DFT results

Q: What does GGA-PBEsol give for a neutral zirconium vacancy defect in HfZrN2 (I41/amd) (32-atom cell)?
A: The density of states within about 0.4 eV of the Fermi energy is 0.259 states/eV per atom.

Q: What does GGA-PBE give for Ga2AlP3 (100) (I-4m2) (3.9 Å film)?
A: The ionisation energy is 5.74 eV.

Task: estimate the PET-OMAD-S (machine-learned potential) result for B2 RuTi (110) (12.9 Å film).
Answer: surface energy 2.61 J/m²

Q: What does MS2 give for GeTiSn2O8 (R3m) (remark: doubtful: it includes the strain energy of another functional's geometry)?
A: The excess enthalpy over a mechanical mixture of R3m GeTi3O8 and R3m GeSn3O8 is -11.96 meV per atom.

Task: estimate the GGA-PBEsol result for a neutral cobalt antisite on the silicon site in CoNiSi4 (P4/mmm) (24-atom cell).
Answer: average outward breathing displacement of the defect's nearest neighbours -0.014 Å and maximum change in position of a host atom 0.048 Å

Task: estimate the HSE06@PBE result for a sheet of 2H-SnS2 (P-3m1) (2 layers).
Answer: ionisation energy 7.28 eV
As measured, SnS2 (P-3m1) has an ionisation energy of 6.54 eV.

Q: What does GGA-PBEsol give for SrCaTi2O6 (Fm-3m)?
A: The K0 is 188 GPa.

Q: What does GGA-PBEsol give for niobium phosphide (110) (I41md) (7.0 Å film)?
A: The surface energy is 2.51 J/m².